Computed values

RPBE//r²SCAN+rVV10 predicts that the reaction Ru(tmm)(CO)3 → C7H5O3Ru* + H* (by C-H scission; Ru(tmm)(CO)3 = tricarbonyl(trimethylenemethane)ruthenium) on Ru(0001), with a full layer of H in fcc hollows (1.01 nm² cell) (remark: r2SCAN+rVV10 missed its lab check on barriers) has an activation barrier (from the adsorbed state) of 2.60 eV and a transition-state energy (relative to the separated reactants) of 2.89 eV.
transition-state theory on optB88-vdW//r²SCAN+rVV10 predicts that the reaction [C6H5O]* + Ru(EtCp)2 → EtCp* + [C6H5O]Ru(EtCp) (Ru(EtCp)2 = bis(ethylcyclopentadienyl)ruthenium) at a full inhibitor layer of phenol (bound by phenol + OH* → C6H5O* + H2O; 4.1 per nm²), less one molecule per cell, on amorphous SiO2 with 4.1 OH per nm² (1.45 nm² cell, gas at 10 Pa) (remark: not checked against measurements; from a constrained structure, not a true saddle; one patch of a glass that a learned potential made; the final products' energy is unknown; the slab has a lower form; with estimated vibrations) has a log10 of the net rate per site in s⁻¹, ignoring competing reactions (150 °C) of -44.9, a log10 of the net rate per site in s⁻¹, ignoring competing reactions (250 °C) of -37.0 and a log10 of the net rate per site in s⁻¹, ignoring competing reactions (350 °C) of -31.6.
transition-state theory on rev-vdW-DF2//r²SCAN+rVV10 predicts that the reaction [C6H4N3]* + HfCp(NMe2)3 → NMe2* + [C6H4N3]Hf(C5H5)(NMe2)2* (HfCp(NMe2)3 = (cyclopentadienyl)tris(dimethylamido)hafnium) at a full inhibitor layer of benzotriazole (bound by benzotriazole + OH* → C6H4N3* + H2O; 4.2 per nm²) on OH-terminated amorphous HfO2 (6.7 OH nm⁻²) (1.19 nm² periodic slab, gas held at 10 Pa) (remark: not checked against measurements; a higher saddle may lie on the way; a product has no bond to the surface, and might desorb; from a constrained structure, not a true saddle; one patch of a glass that a learned potential made; with estimated vibrations) has a log10 of the reverse rate constant in s⁻¹ (250 °C) of -13.2.
transition-state theory on r²SCAN+rVV10 gives the reaction C6H9* + H2 → BuCCH + H* at a full inhibitor layer of 1-hexyne (bound by BuCCH → C6H9* + ½ H2; 5.4 per nm²) on bare W(110) (1.48 nm² cell, gas at 10 Pa) (remark: this method missed its lab check on layers' densities and losses; a barrierless path may exist; a higher saddle may lie on the way; a lower path may exist; the loss may only thin the layer; the saddle may be that of another motion) a log10 of the net rate per site in s⁻¹, ignoring competing reactions (150 °C) of -29.1, a log10 of the net rate per site in s⁻¹, ignoring competing reactions (250 °C) of -19.6, a log10 of the net rate per site in s⁻¹, ignoring competing reactions (350 °C) of -13.7 and a log10 of the net rate per site in s⁻¹, ignoring competing reactions (450 °C) of -10.4.
transition-state theory on rev-vdW-DF2//r²SCAN+rVV10 gives the reaction Mo(PhEt)(PhEt·H)* + H2 → MoH(PhEt)* + PhEt·H2 on β-Si3N4(0001) with 6.0 OH and 6.0 NH per nm², carrying the product of O-H* + Mo(PhEt)2 → O-Mo(PhEt)(PhEt·H)* (1.50 nm² periodic slab, gas held at 10 Pa) (remark: not checked against measurements; a higher saddle may lie on the way; a lower path may exist; the reference surface relaxed to a lower form; the slab has a lower form; the surface rearranged as it relaxed; with estimated vibrations) a Arrhenius activation energy of the reaction from the adsorbed state (250 °C) of 1.06 eV, a log10 of the rate constant of the reaction from the adsorbed state in s⁻¹ (250 °C) of 0.8, a log10 of the reverse rate constant in s⁻¹ (250 °C) of 11.1 and a log10 of the reaction probability per collision (250 °C) of -12.1.
transition-state theory on rev-vdW-DF2//r²SCAN+rVV10 gives the reaction [C4H9S]* + SiH3(NSi2H6) → NSi2H6* + [C4H9S]SiH3 at a full inhibitor layer of butanethiol (bound by BuSH → C4H9S* + ½ H2; 6.1 per nm²), less one molecule per cell, on bare copper(111) (1.48 nm² periodic slab, gas held at 10 Pa) (remark: not checked against measurements; an unconfirmed saddle; other bonds change too; with estimated vibrations) a log10 of the net rate per site in s⁻¹, ignoring competing reactions (150 °C) of -25.1, a log10 of the net rate per site in s⁻¹, ignoring competing reactions (250 °C) of -20.7 and a log10 of the net rate per site in s⁻¹, ignoring competing reactions (350 °C) of -17.7.
transition-state theory on optB88-vdW//r²SCAN+rVV10 predicts that the reaction [C12H28NSi]* + Ru(EtCp)2 → EtCp* + [C12H28NSi]Ru(EtCp)* (Ru(EtCp)2 = bis(ethylcyclopentadienyl)ruthenium) at a full inhibitor layer of (dimethylamino)dimethyl(octyl)silane (bound by SiMe2(nOct)(NMe2) → SiC12H28N* + ½ H2; 1.1 per nm²), less one molecule per cell, on clean TiN(100) (1.78 nm² periodic slab, gas held at 10 Pa) (remark: not checked against measurements; from a constrained structure, not a true saddle; its electronic state is in doubt; with estimated vibrations) has a log10 of the rate constant of the reaction from the adsorbed state in s⁻¹ (250 °C) of -35.1.
transition-state theory on r²SCAN+rVV10 gives the reaction [C4H9S]* + MoCl5 → Cl* + [C4H9S]MoCl4 at a full inhibitor layer of butanethiol (bound by BuSH → C4H9S* + ½ H2; 6.5 per nm²), less one molecule per cell, on clean NiAl(110) (0.92 nm² periodic slab, gas held at 10 Pa) (remark: not checked against measurements; a lower path may exist; each molecule is taken to wait as the bound ion; from a constrained structure, not a true saddle; the reference layer relaxed to a lower form; the top may be a constrained point on the way into the layer; with estimated vibrations) a log10 of the reaction probability per collision (400 °C) of -3.1.
r²SCAN+rVV10 predicts that the reaction RuCp2 → C10H9Ru* + H* (by C-H scission, and then H2O leaves to the gas, taking the surface's OH with it; RuCp2 = bis(cyclopentadienyl)ruthenium) on native oxide of molybdenum, modeled as amorphous MoO3 with 4.1 OH per nm² (lateral cell area: 1.46 nm²) (remark: this method missed its lab check on barriers; a lower path may exist; a spin crossing wasn't calculated; a structure isn't fully relaxed; from a constrained structure, not a true saddle; its electronic state is in doubt; one patch of a glass that a learned potential made; the path was followed in a higher electronic state) has a transition-state energy (relative to the separated reactants) of 0.32 eV.
HSE06-D3(BJ)//r²SCAN+rVV10 predicts that the reaction O-H* + RuCp2 → O-Ru(C5H5)* + CpH (RuCp2 = bis(cyclopentadienyl)ruthenium) on Si(100)-(2×1), with one OH and one H on each dimer, and every OH on the same side of the row (1.18 nm² cell) (remark: not checked against measurements) has a reaction energy (from the separated reactants to the adsorbed products) of 0.68 eV, a reaction energy (from the separated reactants to the separated products) of 2.26 eV, a reaction energy (from the separated reactants to the separated products, with the surface annealed) of 1.78 eV and a desorption energy of the gaseous product of 1.58 eV.
rev-vdW-DF2//r²SCAN+rVV10 gives H2 adsorbed on a full inhibitor layer of acetic acid (bound by AcOH → C2H3O2* + H*; 3.2 per nm²) on pristine C54-TiSi2(001) (lateral cell area: 1.57 nm²) (remark: r2SCAN+rVV10 missed its lab check on layers' densities and losses; the slab has a lower form) a molecular adsorption energy (negative if bound) of -0.10 eV.
transition-state theory on optB88-vdW//r²SCAN+rVV10 gives the reaction C4H10O3P* + H2O → BuPO3H2 + OH* at a full inhibitor layer of butylphosphonic acid (bound by BuPO3H2 → PC4H10O3* + ½ H2; 4.8 per nm²) on bare platinum(111) (1.67 nm² periodic slab, gas held at 10 Pa) (remark: r2SCAN+rVV10 missed its lab check on layers' densities and losses; other bonds change too) a Arrhenius activation energy of desorption of the gaseous product (250 °C) of 1.90 eV and a log10 of the rate constant of desorption of the gaseous product in s⁻¹ (250 °C) of 2.4.